Computed values

A sheet of Ti3VTe8 (R-3m) (2 layers) was studied in HSE12, where its magnetic moment equals 0.15 Bohr magnetons per atom.
Within DFT-r2SCAN, a (110)-oriented Fe2Ir surface (C2/m) (10.5 Å film) is found to have a mean nearest-neighbour distance of 2.488 angstrom, an extent of the slab's atomic coordinates along the surface normal of 9.950 angstrom and a shortest interatomic distance of 2.404 angstrom.
Within r2SCAN+D3(BJ), a (100)-oriented CaPd2PAs surface (I4mm) (6.3 Å film) is found to have a surface energy γ of 1.27 J m⁻².
a (100)-oriented Y2Pt2Bi surface (P4/mbm) (11.8 Å film) was studied in HSE03+SOC, where its DOS within ~0.2 eV of E_F equals 0.393 states/eV per atom.
Within BEEF-vdW, LaRh2P2 (I4/mmm) is found to have a DOS within ~0.2 eV of E_F of 0.441 states/eV per atom.
Within AM05, lanthanum indate (LaInO3) (Imma) (remark: doubtful: it includes the strain energy of another functional's geometry) is found to have a formation enthalpy of -2.48 eV/atom.
Within PET-OMat-S (machine-learned potential), Sc2SeS (R3m) is found to have a formation enthalpy of -1.76 eV/atom.
Within DFT-HSE06, a neutral Se vacancy (3-fold site) in Tl2ZrSe3 (P21/m) (24-atom cell, from the pure elements) is found to have a formation energy E_f of 3.47 eV.
Within rev-vdW-DF2, a neutral Pt monovacancy (next to 1 Pt and 4 Sb) in BaPt2Sb2 (C2/m) (40-atom cell) is found to have a DOS within ~0.4 eV of E_F of 0.489 states/eV per atom.
The (100) surface of FeCoPtNi (I-4m2) (3.7 Å film) was studied in DFT-r2SCAN, where its DOS within ~0.2 eV of E_F equals 0.942 states/eV per atom and its maximum local spin moment equals 3.326 Bohr magnetons.
Within DFT-r2SCAN, neutral Cu on the La site (20-fold site) in La3Ir7Cu2 (C2/m) (36-atom cell, from the pure elements) is found to have a formation energy E_f of 5.16 eV.
Within DFT (LDA), a (110)-oriented HfIrCoIn surface (F-43m) (6.7 Å film) (remark: doubtful: it includes the strain energy of another functional's geometry) is found to have a surface energy γ of 1.94 J m⁻².
a (100)-oriented Ta2Nb surface (I4/mmm) (8.2 Å film) was studied in vdW-DF-cx, where its DOS within ~0.2 eV of E_F equals 0.872 states/eV per atom.
CaNb3O8 (Cm) was studied in MACE-MPA-0 (machine-learned potential), where its V/N equals 15.0 Å³ per atom.
A neutral W monovacancy (site 1 of 2) in W3MoSi8 (Cmmm) (24-atom cell, from the pure elements) was studied in DFT-r2SCAN, where its formation energy E_f equals 3.88 eV.
A substitutional Sn dopant in rhombohedral bismuth (1 in 32) was studied in DFT-r2SCAN, where its length of lattice vector a equals 4.504 angstrom, its c-axis lattice parameter equals 12.54 angstrom, its average distance from the impurity site to the 6 nearest atoms equals 3.289 angstrom and its ΔV_atom/V_atom equals -0.151 %.
Within PET-OMat-S (machine-learned potential), a (10-11)-oriented Pt4Cu surface (R-3m) (7.1 Å film) is found to have a surface energy γ of 1.86 J m⁻².
Within DFT (LDA), a (100)-oriented Mg2Zn2Al surface (P4/mbm) (13.2 Å film) is found to have a DOS within ~0.2 eV of E_F of 0.431 states/eV per atom.
Within DFT-HSE06, a neutral S monovacancy (next to 2 Mo and 1 V) in a sheet of VMoNbS6 (27-atom cell) is found to have an ionization potential (IP) of 5.99 eV.
Within HSE06+SOC, S incorporated on the O sublattice in Fr2VOF5 (I4mm) (1 in 4) is found to have a theoretical width of the largest electronic gap close to E_F of 3.030 eV and a theoretical energy gap between occupied and unoccupied states of 3.030 eV.
a (010)-oriented SrAuSbSe3 surface (P21/m) (4.0 Å film) was studied in PET-OMAD-S (machine-learned potential), where its surface energy γ equals 0.35 J m⁻².
Within r2SCAN+D3(BJ), H incorporated on the O sublattice (site 4 of 4) in Ba2ZnSi2O7 (C2/c) (1 in 14) is found to have a substitution energy of 6.34 eV.
Within DFT-r2SCAN, the (001) surface of Y4CoPd (C2/c) (5.1 Å film) is found to have an electron work function of 2.81 eV.
Within rVV10, a sheet of HfZr2S3Se3 (R3) (1 layer) is found to have a cleaving energy of 0.38 J m⁻².
CaPd4In2Sn (R-3m) was studied in DFT-r2SCAN, where its DOS within ~0.4 eV of E_F equals 0.330 states/eV per atom.
W incorporated on the Zr sublattice in Zr2InN (P63/mmc) (25% W) was studied in r2SCAN+D3(BJ), where its DOS within ~0.4 eV of E_F equals 0.447 states/eV per atom.
The (100) surface of LiSr2RuO6 (I4/m) (10.9 Å film) was studied in DFT-HSE06, where its magnetic moment equals 0.10 Bohr magnetons per atom.
LaPd2F8 (C2/m) was studied in r2SCAN+rVV10 (remark: doubtful: a missing or small moment may come from starting with too little spin, or none), where its DOS within ~0.4 eV of E_F equals 0.230 states/eV per atom.
AgCdGaSe3 (Cc) was studied in DFT-HSE06, where its formation enthalpy equals -0.62 eV/atom.
a (101)-oriented PtCuGa4 surface (P4/mmm) (10.1 Å film) was studied in DFT-r2SCAN, where its surface energy γ equals 1.03 J m⁻².
Within DFT-PBEsol, a (010) film of TiCoNi2Al2 (about 12 Å thick (on the ordered crystal's own axes)) is found to have a DOS within ~0.2 eV of E_F of 0.499 states/eV per atom.
Within DFT-r2SCAN, a (100)-oriented Y2Sb surface (I4/mmm) (8.7 Å film) is found to have an electron work function of 3.21 eV.